Simulation summary

bare Ru(0001) versus amorphous TiO2 with 4.1 OH per nm², initial uptake of bis(ethylcyclopentadienyl)ruthenium after the inhibitor (dimethylamino)trimethylsilane (100 Pa; a layer with a one-molecule gap in each cell wherever it stays), precursor at 10 Pa / transition-state theory on r2SCAN+rVV10 (no better than guessing on published processes) (remark: this method missed its lab check on sticking probabilities; first steps on ideal surfaces, not a film's selectivity; one patch of a glass that a learned potential made; this approach missed its lab check on selectivity; uptake on Ru(0001) may be too high; uptake on TiO2 may be too low) / log10 of the uptake rate ratio of Ru(0001) to TiO₂ at 150 °C: 19.6 / log10 of the uptake rate ratio of Ru(0001) to TiO₂ at 250 °C: 16.9 / log10 of the uptake rate ratio of Ru(0001) to TiO₂ at 350 °C: 15.1